DFT results

Compound	Space group	Case	Method	Remark	Result
monoclinic HfO2, space group P21/c, with Si on 3.12% and Ti on 3.12% of cation sites	-	no applied stress, one SQS realization with cell contents Hf30SiTiO64	PBEsol	-	mean static permittivity (at fixed strain) 19.0; lowest principal static permittivity (at fixed strain) 15.9; middle principal static permittivity (at fixed strain) 19.2; highest principal static permittivity (at fixed strain) 21.9
wurtzite AlN (0001) slab model (space group P63mc, 10 cation layers, no substrate)	-	2×2 supercell, 3 OH⁻ adsorbed on the positive surface and as many H⁺ on the negative surface per 33 Å² cell	r2SCAN+rVV10	not checked against measurements	change from the bulk in the spacing between cation layers 1 and 2 (counted from the polarization's positive face) 8.6 %; change from the bulk in the spacing between cation layers 2 and 3 (counted from the polarization's positive face) 0.2 %; change from the bulk in the spacing between cation layers 3 and 4 (counted from the polarization's positive face) 0.4 %; change from the bulk in the spacing between cation layers 4 and 5 (counted from the polarization's positive face) 0.4 %; change from the bulk in the spacing between cation layers 5 and 6 (counted from the polarization's positive face) 0.4 %; change from the bulk in the spacing between cation layers 6 and 7 (counted from the polarization's positive face) 0.4 %
reactant complex of the gas-phase protolysis Cu(iPr-amd) + HCl → CuCl + HiPr-amd	-	singlet; HiPr-amd: N,N'-diisopropylacetamidine, iPr-amd: N,N'-diisopropylacetamidinate	PW6B95-D3(BJ)//ωB97X-D3(BJ)	not checked against measurements	enthalpy at 298 K relative to the separated reactants -55.3 kJ/mol
gaseous Mo(NtBu)2Me⁻	-	singlet, anion of: bis(tert-butylimido)(methyl)molybdenum	ωB97X-D3(BJ)	a ground state's spin is unsure	Mo-N distance (center to ligand) 1.752 Å; Mo-C distance (center to ligand) 2.165 Å; smallest C-Mo-N angle 118 degrees; largest C-Mo-N angle 119 degrees; N-Mo-N angle 117 degrees
Si(100)(2×1)-H, one H atop each dimer atom	-	etch step (*Si)2(*SiH)SiH + H2O(g) + H2O(g) → (*Si)2SiH(OH) + *SiH2 + H2O(g) (H2O breaking the Si-Si dimer bond, with a second H2O as the proton's relay), 1.18 nm² surface cell	ωB97M-V//r2SCAN+rVV10 with a CCSD(T) cluster correction	r2SCAN+rVV10 missed its lab check on barriers	activation barrier (from the adsorbed state) 1.40 eV; transition-state energy (relative to the separated reactants) 0.87 eV; reverse barrier (from the adsorbed products) 1.97 eV
a-InGaZnO4 at a low density of 5.53 g/cm³	-	Ga atom (bonded to 4 O; 3.88 Å from the defect) at an O vacancy (charge +2; the missing O was bonded to 1 In and 2 Ga; nearest metals In at 2.1 Å, Ga at 2.6 Å, Ga at 2.6 Å, In at 3.3 Å and Zn at 3.4 Å)	HSE06 on r2SCAN geometries	such values missed their lab check; a learned potential made the glass	quadrupole coupling C_Q of ⁷¹Ga 15.2 MHz
conversion of [Cu(C3H4N2)(OH)] to [Cu(C3H3N2)2]⁻ in water by uptake of one C3H3N2⁻ anion and loss of H2O	-	ligand, in any protonation state: pyrazole	r2SCAN-D4/SMD//B3LYP-D4 with no outer waters	the same calculation in ωB97M-V/SMD missed its lab check; the method's mean absolute error on like measurements is 8.8 log units	log10 of the binding constant at 25 °C 8.8
4H-SiC (P63mc) doped with gallium to 1.3×10²¹ cm⁻³ (2.78% of the silicon sites)	-	periodic neutral impurity centers of 3m symmetry, hexagonal site with a first shell of 4 C, pristine r2SCAN lattice vectors, non-SOC calculation	TASK on r2SCAN geometries	not checked against measurements; another form is close in energy, and other methods may prefer it	dopant scattering potential for holes (rms matrix element times cell volume, between states 0.79 Å⁻¹ apart and 0.27 eV from the band edge) 94 eV Å³
the reaction CH3C(CH2)CH3* → CH3C(CH2)CH2* + H* on Al-terminated RuAl(100) precovered with 1.9 tmm per nm²	-	1.07 nm² cell, tmm: trimethylenemethane	optB88-vdW//rev-vdW-DF2	not checked against measurements	reaction energy (each species adsorbed separately) -0.37 eV
beta-Si3N4	P63/m, no. 176	complex of substitutional C on the Si site and a vacant N site (C_Si–Va_N), charge 0, spin 1/2, on the N site with 3 Si at a mean 1.73 Å, about Cs symmetry, nucleus: Si with 4 N at 1.72 to 1.78 Å, 2.83 Å from the atom with the most spin, mean of 2 alike	PBEsol on HSE06 geometries	the isotropic part lacks core polarization	isotropic ²⁹Si hyperfine coupling a -29.4 MHz; axial ²⁹Si hyperfine coupling b (A∥ = a + 2b) -1.76 MHz
surface decomposition of CH4* to CH3* + H* on the Si termination of CoSi2(111)	-	-	RPBE//rev-vdW-DF2	not checked against measurements	reaction energy (each species adsorbed separately) 0.15 eV
monoclinic HfO2	-	complex of substitutional F on the O site and substitutional Ti on the Hf site (F_O–Ti_Hf), lowest formation energy configuration for each q	r²SCAN	not checked against measurements	transition level above valence band (0/-1) 4.11 eV; pressure coefficient of the transition level's height above the valence band (0/-1) 31 meV/GPa; pressure coefficient of the transition level's depth below the conduction band (0/-1) -26 meV/GPa